DFT results

Formula  Symmetry  Method  D(E) averaged from about 0.4 eV below to about 0.4 eV above E$_F$ [states/eV per atom]
orthorhombic NiGe  Pnma  RPBE  0.355